First-principles data

At the PBEsol level, TiNbVBi (#139) (ε_biax = +0.5% in the (100) plane) shows a DOS within ~0.2 eV of EF of 0.750 states/eV per atom, a strain energy Es of 0.606 meV atom⁻¹ and a direction-averaged in-plane stress σip (positive for tension) of 1.122 GPa.
At the r²SCAN level, bismuth orthophosphate (BiPO4) (#63) shows a lowest q = 0 optical phonon frequency ν_opt (minus sign if imaginary) of -39.76 cm^-1, an average electronic part of the relative permittivity of 3.932 and a long-wavelength refractive index n∞ averaged over polarisation directions of 1.983.
At the PBEsol level, MgCdZnSe3 (#44) shows a formation enthalpy of -0.80 eV per atom.
At the MACE-MPA-0 (machine-learned potential) level, WMoC2 (Pmm2) shows an average volume per atom of 10.3 Å³ per atom.
At the HSE06 level, In4Ga2P3As3 (#25) shows a theoretical minimum direct band gap of 0.937 eV and a hole effective mass mh* harmonically averaged over directions of 0.151 m_e.
At the LDA level, copper germanium telluride (Cu2GeTe3) (#44) (remark: doubtful: it includes the strain energy of another functional's geometry) shows a formation enthalpy of -0.05 eV per atom. Measurements on Cu2GeTe3 (phase not stated) find a formation enthalpy of -92 kJ/mol, or -0.159 eV/atom (298 K, EMF).
At the rVV10 level, VMo2TaS8 (#25) (sheared by +4.5% between the [010] and [100] axes) shows a DOS within ~0.4 eV of EF of 0.547 states/eV per atom, a strain energy Es of 1.006 meV atom⁻¹ and a shear stress of 0.322 GPa.
At the HSE06 level, strontium digallide (SrGa2) (#194) shows an average volume per atom of 24.3 Å³ per atom.
At the PET-OMAD-S (machine-learned potential) level, Zn2HgAsI3 (#6) shows a lowest q = 0 optical phonon frequency ν_opt (minus sign if imaginary) of 24.33 cm^-1.
At the HSE06 level, Al3As2Sb (#119) shows a lowest q = 0 optical phonon frequency ν_opt (minus sign if imaginary) of 76.64 cm^-1.
According to HSE12s, LaRu2Si2N (#139) has a theoretical energy band gap of 0.00 eV.
At the HSEsol level, SnGe8C3 (#25) shows a DOS within ~0.4 eV of EF of 0.120 states/eV per atom.